Computed values

Ti2TaAl5 [P4/mmm], neutral Al vacancy (next to 8 Al and 4 Ti), 32-atom cell by DFT (PBEsol) → N(E) within ~0.4 eV of E_F 0.594 states/eV per atom
RuRh [No. 12] by LAK → N(E) within ~0.4 eV of E_F 1.139 states/eV per atom